Computed values

compound	symmetry	functional	remark	E_mix (ref. La2STeH2 and La2SSeH2, both P-3m1) [meV atom⁻¹]
La4S2TeSeH4	C2/m	HSE06	doubtful: it includes the strain energy of another functional's geometry	11.14